When TiSc2SbO6 [#146] is calculated with MACE-MPA-0 (machine-learned potential), the cell volume per atom is 12.5 Å³ per atom.